DFT results

According to PET-MAD-S 1.6 (machine-learned potential), Rb₂Be₈AsP₅ in P2/m, No. 10 has a bulk modulus B of 66 GPa. According to TM, Si incorporated on the C sublattice (Si_{C}) in Nb₂CN in P-6m2, No. 187 (sublattice concentration 1/8) has a density of states within about 0.4 eV of the Fermi energy of 0.408 states/eV per atom. At the DFT (PBEsol) level, a (100)-oriented Ta₂Al₃ surface in Fdd2, No. 43 (slab thickness = 6.8 Å) shows a surface energy per unit area of 1.82 J m-2. According to DFT (PBEsol), the (001) surface of gamma-MnO2 in C2/m (6.0 Å film) (remark: not the ground state) has a net spin moment of 1.00 Bohr magnetons per atom. At the MACE-MPA-0 (machine-learned potential) level, a (001)-oriented TiRuO₄ surface in P2₁/c, No. 14 (slab thickness = 9.7 Å) shows a surface energy per unit area of 1.05 J m-2. At the SCAN+rVV10 level, I incorporated on the S sublattice (I_{S}) (3-fold site) in Ag₂Cr₂SiS₆ in C2/m, No. 12 (sublattice concentration 1/18) (remark: not the ground state) shows a calculated maximum bandgap in the neighbourhood of the Fermi energy of 0.971 eV and a calculated occupied-unoccupied gap of 0.000 eV. According to rVV10, a neutral Nb interstitial in AsNbO4 in P-1 (36-atom cell) has a calculated maximum bandgap in the neighbourhood of the Fermi energy of 0.891 eV and a calculated occupied-unoccupied gap of 0.538 eV. At the DFT (PBEsol) level, a neutral S-on-Se antisite (site 2 of 2) in Ge6S3Se2Te in Cm (36-atom cell) shows an average displacement of first-nearest-neighbor atoms away from the defect site of -0.051 Å and a largest host-atom relaxation distance of 0.088 Å. According to vdW-DF3-opt1, the (110) surface of WMoGe4 in P4/mmm (7.0 Å film) (remark: doubtful: it includes the strain energy of another functional's geometry) has a surface energy per unit area of 1.93 J m-2. At the DFT (PBEsol) level, Co substituting for Cr in Sc2CrC2 in C2/m (1 in 6) shows a substitution energy E_sub of -0.12 eV. At the SCAN+rVV10 level, Cs₂GeCl₄Br₂ in I4/mmm, No. 139 (remark: doubtful: it includes the strain energy of another functional's geometry) shows an E_form of -1.62 eV/atom. At the DFT (PBEsol) level, Zn incorporated on the Cu sublattice (Zn_{Cu}) in TiPt₂Cu in P4/mmm, No. 123 (sublattice concentration 1/8) shows a density of states within about 0.4 eV of the Fermi energy of 0.486 states/eV per atom. According to DFT (r2SCAN), a neutral N-on-Ga antisite in Sc3GaN in Pm-3m (35-atom cell) has an average displacement of first-nearest-neighbor atoms away from the defect site of 0.023 Å and a largest host-atom relaxation distance of 0.103 Å. At the DFT (r2SCAN) level, a (11-20) film of Cs3Rb3Bi2 (about 10 Å thick, with K for the outermost Cs) shows a vacuum work function of 2.57 eV. According to PET-OMat-S (machine-learned potential), KNa4I5 in Immm has a bulk modulus B of 14 GPa. At the DFT (r2SCAN) level, a (11-20)-oriented ZrAuGa surface in P6₃mc, No. 186 (slab thickness = 8.7 Å) shows a calculated E_g of 0.00 eV. At the BEEF-vdW level, neutral Zn on the Pd site (Zn_{Pd}) (site 2 of 4) in Ta₂Pd₉Zn in P4/mmm, No. 123 (24-site supercell) shows a density of states within about 0.4 eV of the Fermi energy of 0.574 states/eV per atom. According to DFT (PBEsol), MgPbSe₂ in R3m, No. 160 has a bulk modulus B of 57 GPa. At the TASK level, Pd₂Zn₃Al₂ in C2/m, No. 12 shows a density of states within about 0.2 eV of the Fermi energy of 0.166 states/eV per atom. According to DFT (PBEsol), the (001) surface of Ti3B3N in Cmcm (4.5 Å film) has a vacuum work function of 3.87 eV. According to DFT (PBEsol), a (100)-oriented Ga₄P₃Sb surface in I-42m, No. 121 (slab thickness = 11.2 Å) has a mean distance to the closest neighbouring atom of 2.385 Å, a slab thickness d between the centres of the outermost atoms of 8.859 Å and a minimum nearest-neighbour distance of 2.332 Å. According to DFT (r2SCAN), Sr₂Zn₃As₂O₂ in I4/mmm, No. 139 has a calculated smallest valence-to-conduction band gap at the same k-point of 1.102 eV. At the vdW-DF2 level, a neutral vacancy on the Ga sublattice (V_{Ga}) (site 5 of 5) in InGa₅PSb₅ in P3m1, No. 156 (36-site supercell) (remark: doubtful) shows a total spin magnetic moment of the cell of 0.377 Bohr magnetons and a maximum spin magnetic moment on a single atom of 0.067 Bohr magnetons. According to WC, Ag₂TlAsS₄ in I222, No. 23 has a calculated smallest valence-to-conduction band gap at the same k-point of 0.966 eV. At the DFT (r2SCAN) level, a neutral vacancy on the In sublattice (V_{In}) (next to 2 In and 4 Sb) in In₆AsSb₅ in P4mm, No. 99 (24-site supercell) shows a density of states within about 0.4 eV of the Fermi energy of 0.361 states/eV per atom. At the hybrid DFT (HSE06) level, Cs incorporated on the Rb sublattice (Cs_{Rb}) in vacancy-ordered double perovskite rubidium hexaiodopalladate (sublattice concentration 1/8) shows a substitution energy E_sub of -0.20 eV. At the rVV10 level, a neutral Mo vacancy (site 2 of 2) in VMo2NbS8 in Cm (24-atom cell, from the pure elements) (remark: doubtful: the cell, or its vacuum, may be too small for this result) shows a formation enthalpy of 4.48 eV. At the DFT (r2SCAN) level, a neutral Ag vacancy in Ca3Pd7Ag2 in C2/m (36-atom cell, from the pure elements) shows a formation enthalpy of 0.78 eV. According to DD-r²SCANH, a neutral vacancy on the Al sublattice (V_{Al}) (next to 4 S) in AlPS₂Se₂ in P222, No. 16 (24-site supercell) has a calculated maximum bandgap in the neighbourhood of the Fermi energy of 2.332 eV, a calculated occupied-unoccupied gap of 2.332 eV, a total spin magnetic moment of the cell of 1 Bohr magnetons and a maximum spin magnetic moment on a single atom of 0.306 Bohr magnetons. At the hybrid DFT (HSE06) level, Mn incorporated on the Ti sublattice (Mn_{Ti}) in Ti₂Si₃ in P6₃/mmc, No. 194 (sublattice concentration 1/16) (remark: doubtful: it includes the strain energy of another functional's geometry) shows a substitution energy E_sub of 1.59 eV. At the hybrid DFT (HSE06) level, Lu incorporated on the Ti sublattice (Lu_{Ti}) in β-barium orthotitanate (sublattice concentration 1/4) shows a calculated maximum bandgap in the neighbourhood of the Fermi energy of 2.715 eV, a calculated occupied-unoccupied gap of 2.414 eV, a total spin magnetic moment of the cell of 1 Bohr magnetons and a maximum spin magnetic moment on a single atom of 0.580 Bohr magnetons. According to DFT (PBEsol), Mg substituting for Ag in TiAg2Al9 in P4/mmm (1 in 8) has a substitution energy E_sub of -0.15 eV.